Computed values

| Compound | Symmetry | Case | Theory | Result |
|---|---|---|---|---|
| Cs3RbRhO4 | Cm | +5.4% shear strain between [010] and [100] | DFT-LDA | net moment 0.3 μB/atom |
| monoclinic ordered Sr3Si0.75Ge0.25O | #6 | +3% uniaxial strain along [001], other dimensions held | DFT (PBEsol) | mean electron mass 0.16 m_e |
| Cs2ScAlF4Cl4 | I4/mmm | - | DSH | theoretical band gap 8.6 eV |
| rhombohedral Be3 Cd1 S7 Zn3 | #160 | - | HSE06 hybrid DFT | theoretical band gap 3.0 eV |